DFT results

DFT (PBEsol) predicts that Br_Se in tetragonal BeAg₂GeSe₄ (I-4) (1 in 16) (remark: doubtful) has a theoretical maximum bandgap in the neighbourhood of the Fermi energy of 0.343 eV.
DFT-LDA predicts that a thin film exposing the (001) face of Ni₃GeSi₂ (about 8 Å thick ({101} on the underlying tetragonal axes)) has a N(E) within ~0.2 eV of E_F of 0.471 states/eV per atom.
SCAN gives neutral V_N in a sheet of PdN₂O₆ (36-atom cell) (remark: doubtful) an ionization potential (IP) of 7.4 eV.
vdW-DF-cx gives Bi_Si in monoclinic Li₄Ca₂MgSi₂N₆ (C2/m) (1 in 4) (remark: doubtful: it includes the strain energy of another functional's geometry) a substitution energy of 7.5 eV.
HISS gives the (100) surface of Be2Nd2SiO7 (P-421m) (3.7 Å film) a net magnetization of 0.5 μB/atom.
r2SCAN meta-GGA predicts that a (10-10)-oriented surface of trigonal LiTl₂TiCl₆ (P-3m1) (11.9 Å film) has an ionization potential (IP) of 4.7 eV.
r2SCAN+SOC gives a (100)-oriented surface of tetragonal Ag₈Sb (I4/mmm) (8.7 Å film) (remark: doubtful: it includes the strain energy of another functional's geometry) an E_surf of 0.9 J/m².
r2SCAN meta-GGA predicts that Fe3In (P63/mmc) has a lattice parameter along the a axis of 5.496 Å, a c lattice constant of 4.320 Å, a density of 8.298 g/cm^3 and a ⟨d_NN⟩ of 2.536 Å.
r2SCAN meta-GGA gives Li_Al in khatyrkite (Al₂Cu) (6.25% Li) a N(E) within ~0.4 eV of E_F of 0.321 states/eV per atom.
r2SCAN+SOC predicts that a (110)-oriented surface of monoclinic Sc₄Te₄Se (C2/m) (15.1 Å film) has a vacuum work function of 3.7 eV.
r2SCAN meta-GGA gives monoclinic Mn₅BeTe₆ (Cm) (remark: not the ground state) a bulk modulus of 44 GPa.
MACE-MPA-0+D3(BJ) (machine-learned potential) predicts that trigonal strontium zinc oxide (P3₁21) has a C44 of 30.36 GPa, an isotropic Poisson ratio (VRH) of 0.361, a longitudinal wave velocity of the polycrystalline aggregate of 5.172 km/s, a speed of sound (shear waves, polycrystal) of 2.413 km/s and a Debye temperature derived from elastic moduli of 324.9 K.
r2SCAN+rVV10 predicts that S_O (next to 2 Al and 1 Ti) in tialite (aluminum titanate) (1 in 30) has a substitution energy of 4.8 eV.
r2SCAN+D3(BJ) predicts that Sc substituting for W (site 2 of 2) in Nb2W2S7Te (P3m1) (1 in 6) has a lattice parameter along the a axis of 3.327 Å, a c lattice constant of 24.85 Å, an average distance from the impurity site to the 6 nearest atoms of 2.562 Å and a per-atom volume change ΔV/V_0 of 2.110 %.
BEEF-vdW gives a (100)-oriented surface of tetragonal Hf₂TiNbN₄ (I-4m2) (11.0 Å film) a N(E) within ~0.2 eV of E_F of 0.421 states/eV per atom.
DFT (PBEsol) predicts that a (100)-oriented surface of monoclinic Zr₂Ti₃Ge₄ (P2₁/c) (13.0 Å film) has a vacuum work function of 4.8 eV.